First-principles data

Compound; Space group; System; Theory; Remark; Result
one Hf adatom at the A step of Ag(111), the step with a square microfacet; -; -; transition-state theory on PBEsol with r2SCAN+rVV10's prefactor; "the same calculation in r2SCAN+rVV10 missed its lab check on barriers; the adatom is metastable, as it's lower once it enters or rearranges the surface; only a scale, as the barrier is under 3 kT"; "on-terrace surface-diffusion hopping rate per path at 25 °C 1.1e+11 s⁻¹; on-terrace surface-diffusion hopping rate per path at 100 °C 1.9e+11 s⁻¹; on-terrace surface-diffusion hopping rate per path at 250 °C 3.3e+11 s⁻¹; on-terrace surface-diffusion hopping rate per path at 400 °C 4.5e+11 s⁻¹"
monoclinic Ga2O3; -; Pd-for-Ga substitution (Pd_Ga), 6-fold O-coordinated Ga site, mean distance 2.00 Å, total magnetic moment 1 μB for q = 0 and 2 μB for q = -1; HISS; -; "generalized coordinate change ΔQ, charge states 0/-1 2.08 amu^½ Å; ΔR_max between charge states 0 and -1 0.20 Å"
monoclinic ZrO2; P21/c; Cl on O's site next to La on Zr's site, charge -1, spin 1/2, on the O site with 3 Zr at a mean 2.09 Å, about C1 symmetry, nucleus: Zr with 6 O at 2.05 to 2.30 Å and 1 Cl at 2.49 Å, with the most spin; r2SCAN on HSE06 geometries; -; Voronoi atomic spin population ρ 0.360 electrons
amorphous Ga-Zn-O with Ga:Zn = 1:2; -; "H atom (neighbours Zn at 1.60 Å (which has 3 O), Zn at 1.76 Å (4 O); nearest O at 2.47 and 2.49 Å) at an O vacancy holding one H (charge -1; as H on metal; the missing O was bonded to 1 Ga and 2 Zn; nearest metals Zn at 1.3 Å, Zn at 2.0 Å, Ga at 2.7 Å, Ga at 3.2 Å and Ga at 3.4 Å)"; r²SCAN; "such values missed their lab check, which had only other elements; a learned potential made the glass; metals trap two of the electrons, and in HSE06 such forms are almost never as stable as charge +1"; "²H NMR quadrupolar coupling parameter C_Q 0.051 MHz; asymmetry parameter of the nuclear quadrupole interaction 0.86"
amorphous In-Ga-Zn oxide (In:Ga:Zn = 2:1:3); -; O atom (bonded to 2 In and 2 Zn at 1.98 to 2.22 Å), defect-free, quenched sample 7; HSE06 on r2SCAN geometries; "such values missed their lab check; a learned potential made the glass"; ¹⁷O C_Q -2.95 MHz
the aqueous equilibrium [Ag(C3H2O4)(H2O)2]⁻ + C3H2O4²⁻ ⇌ [Ag(C3H2O4)2]³⁻ + 2 H2O; -; ligand, in any protonation state: malonate; PBE0-D3(BJ)/SMD//B3LYP-D4 with no outer waters; "the same calculation in ωB97M-V/SMD missed its lab check; the method's mean absolute error on like measurements is 10.0 log units"; log stability constant (log₁₀ K) at 25 °C 3.8
a-InGaZnO (In:Ga:Zn = 2:3:1); -; "In atom (with a share of the trapped electrons; neighbours O at 2.13, 2.16, 2.41 and 2.50 Å; nearest metal In at 2.92 Å; 2.57 Å from the defect) at interstitial H (charge -1; as a hydroxyl; nearest metals Ga at 2.4 Å, Ga at 2.5 Å, In at 2.6 Å, Ga at 2.7 Å and In at 2.9 Å)"; r²SCAN; "such values missed their lab check, which had only other elements; a learned potential made the glass; it may ionize in a larger cell; metals trap two of the electrons, and in HSE06 such forms are almost never as stable as charge +1"; "¹¹⁵In C_Q 261 MHz; asymmetry parameter of the nuclear quadrupole interaction 0.78"
TiC; Fm-3m; F trapped at a vacancy of C, F next to 6 Ti; r²SCAN; not checked against measurements; "vacancy trapping energy of interstitial fluorine neglecting zero-point energy (positive when trapping is favorable) 3.74 eV; ZPE-corrected binding energy of interstitial fluorine to the vacancy (positive for attraction) 3.74 eV"
zinc blende Zn0.67Mg0.33O doped with Al on 8.33% of cation sites, charge-compensated by cation vacancies on 4.17% of cation sites; -; zero pressure, one Zn26Mg16Al4O48 SQS; r2SCAN+rVV10; -; "effective coordination of O atoms 3.7; mean bond length around O 1.938 Å"
cubic Y2O3; Ia-3; F on O's site next to Si on Y's site, in its lowest form at each charge; r²SCAN; not checked against measurements; "defect relaxation volume for q = 0 -2.3 Å3; lowest (most negative or least positive) strain derivative of the formation energy among defect orientations, (001) biaxial tension, q = 0 2 meV/%; largest (most positive or least negative) strain derivative of the formation energy among defect orientations, (001) biaxial tension, q = 0 44 meV/%; lowest slope of formation energy vs. tensile strain among defect orientations, uniaxial stress along [110], charge 0 -61 meV/%; highest slope of formation energy vs. tensile strain among defect orientations, uniaxial stress along [110], charge 0 96 meV/%"
TiSi2O6 with an amorphous structure; -; reaction Si-O + H2O → Si-OH + H-O of one molecule with one Si-O bond, at one 1.61 Å bond picked for a low transition state, with the attacked Si bonded to 4 O, and the leaving O to 1 Si and 2 Ti at angles of 111° and 138° to the bond, before the molecule comes; r2SCAN+rVV10; a learned potential made the glass; "net Bader charge of the silicon atom under attack 3.25 e; q_Bader(leaving O) -1.45 e"
amorphous Zn2SiO4; -; reaction Zn-O + NH3 → Zn-NH2 + H-O of one molecule with one Zn-O bond, at one 1.98 Å bond picked as typical, with the attacked Zn bonded to 4 O, and the leaving O to 1 Si and 2 Zn at angles of 100° and 121° to the bond, with the molecule beside it, before it reacts; r2SCAN+rVV10; "a learned potential made the glass; other bonds change too"; "net Bader charge of the zinc atom under attack 1.32 e; q_Bader(leaving O) -1.49 e; Bader effective charge of the N atom originating from the molecule -1.29 e; transferred-H Bader charge 0.48 e"